Simulation summary

compound  symmetry  method  result
tetragonal Cs₂PbGe  I4₁cd, No. 110  DFT (r2SCAN)  net spin moment 0.00 Bohr magnetons per atom
Na3Sm4BiRh5Ta3O24  P21/m  DFT (r2SCAN)  ε(0) 36.0